formula, symmetry, system, method, remark, result
F-43m ZnSe containing 3.4×10²⁰ cm⁻³ of Al_Zn defects (1.56% of Zn sites), -, "neutral dopants in a periodic supercell, undoped r2SCAN lattice parameters, without SOC", LAK on r2SCAN geometries, not checked against measurements, theoretical forbidden energy gap of the dopant-free host 2.322 eV
clean Rh(111) surface, -, "band of the symmetric Rh-C stretch of CH3 bonded to three Rh (one mode per cell) at the reacting site after the step InMe3 → InMe2* + Me*, cell area 1.0 nm²", rev-vdW-DF2, not checked against measurements; the product may have lower forms, "infrared intensity I_⊥ (per cell, field perpendicular to the surface plane) 0.2 km/mol"
Si-O scission by OH⁻(aq) in Si(OH)₃-OTi(OH)₃ (Ti silicate cluster), -, "plus 3 explicit H2O, etchant conc. 1 M, proceeding associatively", ωB97M-V/C-PCM//B3LYP-D4, "this method missed its lab check; the metal has fewer neighbors than in many solids, so may react far more easily than its film; the metal may hold too few waters; forms with a further bridge, which can be much lower, were left out", Gibbs free energy barrier at 25 °C (largest rise from the reactants or any preceding minimum) 67.1 kJ/mol; per-bond log10 TST rate (rate in s⁻¹) for 1 M etchant at T = 25 °C 1.0
H-phase MoTe₂ monolayer supported on a polar CuBiP₂S₆ monolayer, -, "√3×√3 on 1×1 cells, rotated by 30°, the polar layer strained to fit, as the polar layer's dipole switches from away from H-MoTe2 to toward it", optB86b-vdW, not checked against measurements; sensitive to the choice of valence shells, area-normalised change in total energy -0.92 meV/Å²
reaction of W(NH₂)₂Br₃ with NH₃ to form W(NH₂)₃Br₂ and HBr in the gas phase, -, -, transition-state theory with Eckart tunneling on ωB97M-V//ωB97X-D3(BJ), this method missed its lab check on rates; strong spin-orbit coupling is left out, log10 of the fraction of collisions leading to reaction at 100 °C (high-pressure limit) -5.7; log10 of the fraction of collisions leading to reaction at 200 °C (high-pressure limit) -5.5; log10 of the fraction of collisions leading to reaction at 300 °C (high-pressure limit) -5.3; log10 of the fraction of collisions leading to reaction at 400 °C (high-pressure limit) -5.1
rutile TiO2, P42/mnm, "Pt on Ti's site, charge +2, spin 1, about C1 symmetry, nucleus: O with 3 Ti at 1.91 to 2.00 Å, 2.77 Å from the atom with the most spin, mean of 2 alike", DD-PBE0 on HSE06 geometries, "the sign means little, as η is near 1", quadrupolar coupling constant χ of oxygen-17 1.22 MHz
MgZnO₂ (Pmc2₁) containing 6.6×10²⁰ cm⁻³ In dopants on Mg sites (In occupancy of 3.12% of the Mg sites), -, "atomically ordered alloy, neutral dopants on a regular lattice, r2SCAN cell of the dopant-free crystal, SOC off", TASK on r2SCAN geometries, not checked against measurements, "Fermi level position above the conduction band edge of the undoped host in the rigid-band approximation (RBA) at the same electron count 0.687 eV; DOS at the Fermi level in the rigid-band approximation (undoped host, same electron density) 1.6e+21 per eV per cm³"
Si(100)-(2×1) surface with all dimers doubly occupied by F (one per dimer atom), -, "recoil ejection of SiF from the surface, kick 50° from the outward normal at a random open azimuth to SiF as a whole, 3 Si-Si bonds to the surface, Si 1.51 Å below the highest atom, 1.18 nm² cell at 0 K, one trajectory at 7.925 eV recoil", r2SCAN molecular dynamics, "may be off, as the trajectory didn't conserve energy well", potential energy change ΔV at 15.67 fs along the trajectory 1.80 eV; potential energy change ΔV at 31.3 fs along the trajectory 3.60 eV; potential energy change ΔV at 60.36 fs along the trajectory 5.41 eV; potential energy change ΔV at 96.18 fs along the trajectory 6.29 eV; potential energy change ΔV at 148.48 fs along the trajectory 6.12 eV; potential energy change ΔV at 194.25 fs along the trajectory 5.76 eV
amorphous In-Ga-Zn oxide (In:Ga:Zn = 2:1:3), -, "In atom (with a share of the trapped electrons; neighbours O at 2.12, 2.14, 2.14 and 2.25 Å; nearest metal In at 3.18 Å; 2.01 Å from the defect) at an O vacancy (charge 0; the missing O was bonded to 3 In; nearest metals In at 1.9 Å, In at 2.0 Å, In at 2.6 Å, Ga at 2.7 Å and Ga at 3.2 Å)", r2SCAN ΔSCF, not checked against measurements; a learned potential made the glass, In 3d binding energy relative to the average for indium in the defect-free film -0.60 eV
1L-MoS₂ after S → Cl exchange of 8.6 S per nm², -, "reaction S(surface) + HCl(g) + 1/2 H2(g) → Cl(surface) + H2S(g), 1.40 nm² surface cell", HSE06//r2SCAN+rVV10, "not checked against measurements; a rebuilt layer, which a real surface needn't reach", mean ΔE_rxn from 5.7 nm⁻² up to this coverage 0.50 eV
monoclinic ZrO2, P21/c, "La on Zr's site next to a vacancy of O, charge +1, on the O site with 3 Zr at 2.05 to 2.16 Å, atom: O with 2 Zr at 2.00 to 2.11 Å and 1 La at 2.23 Å, 2.2 Å from the defect", PBEsol ΔSCF on r2SCAN geometries, such values missed their lab check, O 1s BE shift referenced to the same crystallographic site in the pristine host -0.13 eV; O 1s binding energy minus its site-averaged value in the defect-free lattice -0.36 eV
gas-phase dissociative ionization e⁻ + SnCl3(SMe) → SnCl2(SMe) + Cl⁺ + 2 e⁻, -, -, CCSD(T)//ωB97X-D3(BJ), not checked against measurements, thermochemical reaction threshold ΔE(0 K) 16.51 eV